DFT results

At the DFT (r2SCAN) level, PtTiSiGe (Pmn2₁, #31) (+3% strain along the [100] axis, no transverse cell relaxation) (remark: doubtful: the average over energy may be far from the value at the Fermi level itself, and can even change the other way) shows an electronic density of states near the Fermi level (within about 0.2 eV) of 0.359 states/eV per atom.

According to r2SCAN+D3(BJ), In₂SeS (P-6m2, #187) (+2% equibiaxial strain in (0001)) has a hole effective mass (harmonic mean over directions) of 0.214 m_0, an E(ε) − E(0) of 6.038 meV atom⁻¹ and an average in-plane normal stress (+ tensile, − compressive) of 1.689 GPa.

According to DFT (LDA), ZrSnS₂ (R-3m, #166) (under 1 GPa pressure) has an electronic density of states near the Fermi level (within about 0.2 eV) of 0.544 states/eV per atom and a Fermi-surface average of vF of 5.659 10⁵ m/s.

At the DFT (PBEsol) level, TiZrHfN₃ (P3m1, #156) (+1.5% equibiaxial strain in (0001)) shows an electronic density of states near the Fermi level (within about 0.2 eV) of 0.363 states/eV per atom.

At the DFT (PBEsol) level, L10 PdFe (under 7.5 GPa pressure) shows a mean atomic volume of 12.7 Å³/atom.

At the DFT (PBE) level, rhombohedral TiBaO₃ (R3m, #160) (+1.5% equibiaxial strain in (0001)) shows a lattice strain Δd/d0 of the (0001) planes of -0.320 %.

At the DFT (PBE) level, RuNiGe2 (P4/mmm) shows a mean atomic volume of 13.6 Å³/atom.

According to GFN1-xTB (tight binding), GaAlPAs (Fmm2, #42) has a relative energy E_rel (reference: P-4m2 ordering) of -10.26 meV atom⁻¹.

According to PET-OMAD-S (machine-learned potential), Hf6CoBi2 (P-62m) (-1.5% biaxial strain in the (0001) plane) has an E(ε) − E(0) of 4.706 meV atom⁻¹ and an average in-plane normal stress (+ tensile, − compressive) of -2.461 GPa.

At the DFT (PBE) level, Na₃SI (Pm-3m, #221) shows a calculated bandgap of 2.49 eV.

According to DFT (r2SCAN), In3P2As (P3m1) (-0.5% biaxial strain in the (0001) plane) has a mean atomic volume of 26.4 Å³/atom.

At the DFT (PBEsol) level, CuAl₂ (P4/mmm, #123) shows a volumetric mass density of 4.082 g/cm3, a mean nearest-neighbour distance of 2.495 Å, an a of 4.088 Å, a cell length c of 2.861 Å and a shortest Cu–X distance (X any atom) of 2.495 Å. In experiments on CuAl2 (khatyrkite, I4/mcm), the density is 4.42 g/cm³ (calculated from X-ray cell, natural crystal with minor Zn).